RbCl2F in P4/mmm, neutral Cl vacancy, 32-atom cell by DD-RSH-CAM -> calculated width of the largest electronic gap close to EF 5.545 eV, calculated E_gap (HOMO-LUMO) 5.545 eV, total spin moment per cell 1 Bohr magnetons, maximum site-projected spin moment 0.568 Bohr magnetons
monoclinic Zr2Ta2WC5 in C2/m, #12, neutral hydrogen interstitial (H_i), cell size N_atoms = 30 by HSE06 -> mean density of states in a window of roughly ±0.4 eV centred on EF 0.209 states/eV per atom